DFT results

HfN$_{3}$Zr$_{5}$ [Cmmm, #65], F$_{i}$ by r2SCAN => single-atom fluorine binding energy in the host 3.52 eV, volume change on inserting one F atom 0.5 Å3, change in total magnetization of the cell upon insertion of one F atom 0.00 Bohr magnetons
hexagonal GePd$_{2}$, F$_{i}$ by r2SCAN => single-atom fluorine binding energy in the host 0.88 eV, volume change on inserting one F atom 15.9 Å3, change in total magnetization of the cell upon insertion of one F atom 0.00 Bohr magnetons
B$_{2}$Nb$_{3}$ [P4/mbm, #127], F$_{i}$ by r2SCAN => single-atom fluorine binding energy in the host -0.53 eV, volume change on inserting one F atom 9.1 Å3, change in total magnetization of the cell upon insertion of one F atom 0.00 Bohr magnetons
La$_{3}$Mg$_{5}$ [Cmmm, #65], F$_{i}$ by r2SCAN => single-atom fluorine binding energy in the host 5.32 eV, volume change on inserting one F atom -17.3 Å3, change in total magnetization of the cell upon insertion of one F atom 0.00 Bohr magnetons